Computed values

Formula  Case  Method  Remark  Mean Ni-N bond length between added atoms and the substrate [Å]  Mean Ni-Si bond length between added atoms and the substrate [Å]  Mean Si-N bond length between added atoms and the substrate [Å]  Mean Si-Si bond length between added atoms and the substrate [Å]
MnP-type NiSi with its (010) face coated by a thin layer of melt-quenched Si3N4  overlayer of 49 atoms/nm², configurational average (n = 2), 114 Å² surface supercell  r2SCAN  a learned potential made the layer  2.17  2.37  1.78  2.48